Zr2SnGeO8 (space group I-42m) was studied in DFT (LDA), where its m_h* (harmonic average over directions) equals 1.934 m0.
Within DFT (PBEsol), SnGe2O6 (space group C2/c) is found to have a m_h* (harmonic average over directions) of 2.759 m0.